At the evGW0@r2SCAN level, AuGeAs [R3m] shows a theoretical lowest direct band-gap energy E_dir of 2.044 eV. According to PBEsol, Ag2MgSnTe4 [I-4] (+2.4% uniaxial strain along [100]) has a theoretical lowest direct band-gap energy E_dir of 0.166 eV. At the rMGGAC level, 2H-carborundum (+1.6% uniaxial strain along [1-100]) shows a theoretical lowest direct band-gap energy E_dir of 4.696 eV. As measured, unstrained SiC (cubic, F-43m) has a smallest direct gap of 6.0 eV (300 K). According to HSE06, LuNaPo2 [R-3m] has a theoretical lowest direct band-gap energy E_dir of 2.065 eV. According to HSE06, Be3CdSe7Zn3 [R3m] has a theoretical lowest direct band-gap energy E_dir of 2.317 eV. At the r2SCAN+rVV10 level, CaSiN2 [I-42d] shows a theoretical lowest direct band-gap energy E_dir of 4.680 eV. When CaSiN2 (orthorhombic, Pbca) is measured, the optical gap is 4.16 eV (approximate value, diffuse reflection spectrum). According to HISS, Ga4Al3N7 [R3m] (on the lattice of Sc4Al3N7) has a theoretical lowest direct band-gap energy E_dir of 3.308 eV. At the PBEsol+D3 level, ordered In0.5Al0.5Sb [R3m] (-0.75% biaxial strain in the (0001) plane) shows a theoretical lowest direct band-gap energy E_dir of 0.350 eV. At the PBEsol level, ordered Ge0.3Si0.7 [R3m] shows a theoretical lowest direct band-gap energy E_dir of 1.083 eV. At the DD-RSH-CAM level, AlBaGaSe4 [Ama2] (-1.5% uniaxial strain along [001]) shows a theoretical lowest direct band-gap energy E_dir of 4.104 eV. According to DD-RSH-CAM, Al2Ga3P2Sb3 [R3m] (on the lattice of Ga3Al2As2Sb3) has a theoretical lowest direct band-gap energy E_dir of 0.572 eV. At the evGW0@r2SCAN level, zirconium disulphide [R-3m] (+1.5% biaxial strain in the (0001) plane) shows a theoretical lowest direct band-gap energy E_dir of 2.684 eV.